amorphous InGaZnO4 (cooled at 3 K/ps), O atom (bonded to 1 Ga and 2 Zn at 1.81 to 2.04 Å), defect-free, quenched sample 6
functional: r²SCAN with semicore states
remark: such values missed their lab check; a learned potential made the glass
¹⁷O QCC (C_Q): -5.80 MHz

sapphire (Al₂O₃), Ca at the Al position paired with Hf at the Al position (Ca_Al–Hf_Al), charge -1, spin 1/2, about C3 symmetry, nucleus: Al with 6 O at 1.81 to 2.01 Å, 2.9 Å from the atom with the most spin, mean of 3 alike
functional: PBEsol on HSE06 geometries
quadrupole coupling constant CQ(²⁷Al): 4.39 MHz
N↑ − N↓ in the atom's Voronoi cell: 0.004 electrons

gaseous ClF5, name: chlorine pentafluoride
functional: binary-encounter-Bethe (BEB) theory on G0W0 levels//ωB97X-D3(BJ)
remark: not checked against measurements
total electron ionization cross section at 200 eV: 8.20 Å²
total electron ionization cross section at 500 eV: 5.49 Å²
total electron ionization cross section at 1000 eV: 3.51 Å²

P42/nmc tetragonal Hf₀.₅Zr₀.₅O₂, Ga on 12.5% of cation sites, compensating O vacancies on 3.12% of O sites, epitaxial constraint: polar phase (111), biaxial strain -2%, orientation of lowest energy for this phase, 1 SQS, Hf₁₄Zr₁₄Ga₄O₆₂
functional: r²SCAN+rVV10
remark: this method missed its lab check; the monoclinic phase is strongly distorted; the tetragonal cell is distorted, and is tetragonal only on average
energy difference ΔE w.r.t. the monoclinic (m) film: -37.9 meV per formula unit